Formula  Space group  Method  Calculated Eg [eV]
Al4Pd3Pt9  Amm2, orthorhombic  DFT (PBEsol)  0.0